Calculated properties

C24H24CuN6O8S2 in P-1, No. 2 was studied in r2SCAN+rVV10, where its onset of opposite-spin states below the top of the valence band equals 0.14 eV and its opposite-spin conduction band edge above the CBM equals 0.85 eV.
Ti3Mn5O16 in Cm, No. 8 was studied in r2SCAN+U, where its onset of opposite-spin states below the top of the valence band equals 0.06 eV and its opposite-spin conduction band edge above the CBM equals 0.06 eV.